DFT results

Na3TaO4 (P2/c), temperature: 300
functional: Boltzmann equation in r2SCAN
mean lattice thermal conductivity in r2SCAN at 300 K: 3.19 W/(m K)